Task: estimate the rev-vdW-DF2 result for the surface reaction NH$_2$* + O* → NH* + OH* on the Si-terminated Mo$_5$Si$_3$(110) surface.
Answer: nitrogen-hydrogen distance in the activated complex (bond being broken) 1.48 Å, forming H-O bond distance at the TS 1.15 Å, TS imaginary mode frequency with a frozen slab (absolute value) 753 1/cm, net Bader charge on the adsorbate in the activated complex -2.19 e and ΔE$_{ZPE}$‡ for the forward reaction -0.15 eV

Task: estimate the PBEsol ΔSCF on r2SCAN+rVV10 geometries result for an N atom (in C6H18N3Zr; bonded to 2 C and Zr, and to Hf of the surface) of the adsorbed product of the step O-H* + Zr(NMe2)4 → O-Zr(NMe2)3* + HNMe2 on hydroxylated monoclinic ($\bar{1}$11) HfO$_2$ with surface densities of 2.3 × 10¹⁴ cm⁻² terminal OH, 2.3 × 10¹⁴ cm⁻² bridging OH and 2.3 × 10¹⁴ cm⁻² H$_2$O (areal coverage of 0.76 per square nanometer) (remark: not checked against measurements; the product may have lower forms).
Answer: binding-energy shift of the N 1s photoelectron peak relative to the N site bonded to 2 C and Zr in the gas-phase TDMAZ precursor 0.20 eV

Task: estimate the DD-PBE0 on r2SCAN geometries result for an extra Fe atom in hydrogenated amorphous silicon carbonitride (SiCN:H) with 39% H (charge +3, Fermi level at mid-gap, mean over cells' lowest sites) (remark: not checked against measurements; the glass is a bond-switching model; charge or spin leaves the guest in some cells; an electronic state is unsure; the glass settled further in some cells; this method may prefer other sites).
Answer: formation energy with μ_Fe set to the energy of an isolated Fe atom 3.04 eV

Task: estimate the r2SCAN on HSE06 geometries result for a Sn substitutional complexed with a H interstitial in alpha-germanium (at the measured lattice, charge 0, spin 1/2, about C3v symmetry, nucleus: Ge with 4 Ge at 2.45 Å, 6.26 Å from the atom with the most spin, mean of 3 alike) (remark: this charge is never the stable one; sensitive to the k-mesh; the isotropic part lacks core polarization).
Answer: isotropic hyperfine coupling A$_{iso}$ of the ⁷³Ge nucleus -5.78 MHz and ⁷³Ge dipolar hyperfine constant T (A∥ = a$_{iso}$ + 2T) -0.70 MHz

Q: What does rev-vdW-DF2 give for Al adsorbed on free-standing single-layer SnO (remark: the same atoms are lower as another defect; depends on the cell's size; not checked against measurements)?
A: The binding energy of the free neutral atom to the sheet (positive if bound) is 2.31 eV.

Task: estimate the RPBE//rev-vdW-DF2 result for iPr-amd adsorbed on Al/Cu-terminated θ-CuAl2(101) (iPr-amd: N,N'-diisopropylacetamidinate) (remark: the same calculation in rev-vdW-DF2 missed its lab check).
Answer: energy of formation from CH$_4$(g), NH$_3$(g) and H$_2$(g) 8.27 eV

Task: estimate the HSE06 on r2SCAN geometries result for an O atom (bonded to 1 In and 2 Zn; to 2 In and 2 Zn without the defect; 2.70 Å from the defect) at an O vacancy (charge 0; the missing O was bonded to 3 In and 1 Zn; nearest metals In at 2.2 Å, In at 2.3 Å, Zn at 2.4 Å, Zn at 3.2 Å and Zn at 3.2 Å) in amorphous InGaZnO_x (In/Ga/Zn molar ratio 2/1/3) (remark: such values missed their lab check; a learned potential made the glass; it may ionize in a larger cell; includes a lasting rearrangement of the glass; the sign means little, as η is near 1).
Answer: nuclear quadrupole coupling constant C_Q of ¹⁷O 4.15 MHz

Task: estimate the DFT (r2SCAN) result for an O vacancy with added S near the interface of amorphous La2O3 on amorphous SiO2 (1.8 Å into the amorphous La2O3 from interface 1) (remark: one site in one model; a nearby site is lower; a lower state of another sort isn't counted; the defect moves or rebonds away from this site; includes a wider rearrangement of the stack; its depth differs with its charge; not checked against measurements).
Answer: energy required to remove the S atom to a free neutral atom at fixed defect charge +1 5.45 eV

Q: What does DFT (r2SCAN) give for Ir segregated at the Σ9 (221)[1$\bar{1}$0] symmetric tilt grain boundary in bcc Mo (best interstitial site found, one segregated atom per 0.89 nm² of boundary plane) (remark: this method missed its lab check)?
A: The segregation energy relative to a substitutional site in bulk Mo (negative = favorable segregation) is -0.77 eV.

Q: What does HSE06 on r2SCAN geometries give for an In atom (bonded to 6 O at 2.12 to 2.48 Å) in In-Ga-O in the amorphous phase (In:Ga at. ratio 2:1) (quenched structure 5, no defects) (remark: such values missed their lab check, which had only other elements; a learned potential made the glass)?
A: The ¹¹⁵In quadrupolar coupling constant C_Q is 272 MHz.

Task: estimate the r2SCAN+rVV10 result for the band of the symmetric C-H stretch of CH3 bonded to Si (3 modes per cell) at the reacting site before the step O-SiMe3* + Si2Cl6 → O-Si(SiCl3)Cl2* + SiMe3Cl (earlier: SiMe3(NMe2) binds at O-H and loses NMe2 as HNMe2; SiCl3 = trichlorosilyl) on α-cristobalite SiO2(101) with 4.9 single silanols per nm² (1.6 nm² cell) (remark: not checked against measurements).
Answer: I$_{IR}$ per cell (E ⊥ surface) 2.1 km/mol

Q: What does r2SCAN on r2SCAN+rVV10 geometries give for a C atom (in C2H3O2; bonded to 2 O and C) of reacted acetic acid (split into C2H3O2 (on Al) and H (on O)) on bare amorphous Al2O3 (coverage 0.90 per nm²) (remark: one small patch, and a learned potential made the glass; other products may be lower)?
A: The atoms-in-molecules (AIM) charge on C in the ground state is 1.61 e.